First-principles data

The (100) surface plane of intermetallic SrAuZn3 (#107) (8.5 Å film) was studied in vdW-DF3-opt1, where its electron work function equals 3.57 eV.
A neutral Ir-site vacancy in intermetallic Y2IrNi (#225) (32-atom cell) was studied in HSE06, where its density of electronic states g(E) within roughly 0.4 eV on either side of the Fermi level equals 0.446 states/eV per atom.
intermetallic NiPdAuZn3 (#139) was studied in PBEsol (remark: doubtful: the cell and its end members may not have kept one structure), where its mixing energy relative to NiAu2Zn3 and NiPd2Zn3 in the P4/mmm structure equals -6.247 meV/atom.
The (11-20) surface plane of Cd5S4Se (#166) (7.7 Å film) was studied in PBEsol, where its electron affinity χ equals 4.94 eV.
FePS (#14) was studied in PBEsol+DMFT, where its maximum long-time d-shell magnetic moment in the paramagnetic phase equals 0.000 μ_B and its highest instantaneous on-site magnetic moment of the d electrons equals 1.570 μ_B.
The (001) surface plane of PoSe3 (#229) (14.7 Å film) was studied in r2SCAN (remark: doubtful: the k-mesh, or the interpolation on it, may be too coarse), where its ⟨dNN⟩ equals 2.849 Å, its film thickness (nucleus to nucleus) equals 12.90 Å and its minimum atomic pair distance r_min equals 2.740 Å.
Within HISS, the radium strontium cadmium antimonide RaSrCdSb2 (#36) is found to have a calculated band gap of 1.14 eV.
the zirconium sulfide ZrS2 (#227) was studied in GW (G₀W₀@r2SCAN), where its calculated band gap equals 1.43 eV. Experiment gives ZrS2 (C6, P-3m1) a band gap of 1.68 eV (indirect).